Calculated properties

Q: What does r2SCAN on HSE06 geometries give for a substitutional Au atom (Au_Ge) in Ge (germanium) (at the measured lattice, charge 0, spin 1/2, about Cs symmetry, nucleus: Ge with 4 Ge at 2.45 Å, 4.0 Å from the atom with the most spin, mean of 2 alike) (remark: sensitive to the k-mesh; rough, as it's sensitive to the k-mesh; the isotropic part lacks core polarization)?
A: The ⁷³Ge Fermi contact hyperfine interaction is -7.97 MHz and the uniaxial part (A∥ − A_iso)/2 of the Ge-73 hyperfine tensor is -2.18 MHz.

Q: What does r2SCAN on HSE06 geometries give for Co replacing Ge (Co_Ge) in rutile germania (charge -2, spin 3/2, about D2h symmetry, nucleus: Ge with 6 O at 1.81 to 1.93 Å, 2.84 Å from the atom with the most spin, mean of 2 alike) (remark: the isotropic part lacks core polarization)?
A: The ⁷³Ge Fermi contact hyperfine interaction is 3.29 MHz and the uniaxial part (A∥ − A_iso)/2 of the Ge-73 hyperfine tensor is -0.09 MHz.

Q: What does DD-PBE0 on HSE06 geometries give for Ag on Si's site in zinc-blende SiGe (space group F-43m) (an ordered alloy, charge -1, spin 1, about C3v symmetry, nucleus: Ge with 3 Si at 2.36 to 2.39 Å and 1 Ag at 2.50 Å, 2.5 Å from the atom with the most spin, mean of 3 alike) (remark: the ground state is unsure; the isotropic part lacks core polarization)?
A: The ⁷³Ge Fermi contact hyperfine interaction is -27.5 MHz and the uniaxial part (A∥ − A_iso)/2 of the Ge-73 hyperfine tensor is -6.22 MHz.

Task: estimate the hybrid DFT (HSE06) result for Ge on C's site next to a vacancy of C in C (space group Fd-3m) (charge 0, spin 1, about D3d symmetry, nucleus: Ge with 6 C at 2.02 to 2.03 Å, part of the defect, 2.02 Å from the atom with the most spin) (remark: the isotropic part lacks core polarization).
Answer: ⁷³Ge Fermi contact hyperfine interaction 58.0 MHz and uniaxial part (A∥ − A_iso)/2 of the Ge-73 hyperfine tensor -0.95 MHz

Task: estimate the PBEsol on HSE06 geometries result for the Y–Ge complex (Y_La–Ge_La) in hexagonal lanthana (charge 0, spin 1/2, about Cs symmetry, nucleus: Ge with 4 O at 1.88 to 1.93 Å, part of the defect and with the most spin) (remark: this charge is never the stable one; the isotropic part lacks core polarization).
Answer: ⁷³Ge Fermi contact hyperfine interaction -658 MHz and uniaxial part (A∥ − A_iso)/2 of the Ge-73 hyperfine tensor -9.94 MHz